Task: estimate the r²SCAN+rVV10 result for Zn4In2O7 in P63/mmc.
Answer: E_f -1.68 eV atom⁻¹

Q: What does DFT (r2SCAN) give for As1 Cl2 Ga1 Hg1 in Fddd?
A: The magnetic moment is 0.00 μB/atom.